| formula | case | theory | remark | transition-state energy relative to the gas-phase reactant [eV] |
|---|---|---|---|---|
| reaction Ru(CH2CHCHCH2)(PhEt)* → Ru(CH2CHCHCH2)* + PhEt* on Ru(0001) precovered with 0.6 PhEt per nm² | 1.59 nm² cell, PhEt: ethylbenzene | RPBE//rev-vdW-DF2 | - | 0.51 |
| Si$_2$H$_6$* → SiH$_3$SiH$_2$* + H* on Rh(111) already carrying 4.0 × 10¹⁴ Cl adatoms/cm² | in-plane cell area 1.01 nm² | rev-vdW-DF2 | this method missed its lab check on clean surfaces' barriers; any barrier to entering the layer is left out; the saddle is mainly another motion than the bond's breaking | -0.64 |
| reaction Mo(PhEt)2* → Mo(cyclo[C(CHCH3)CHCHCHCHCH])(PhEt)* + H* on Mo(110) precovered with 4.6 O per nm² | 1.75 nm² cell, PhEt: ethylbenzene | rev-vdW-DF2 | this method missed its lab check on clean surfaces' barriers; any barrier to entering the layer is left out | -1.61 |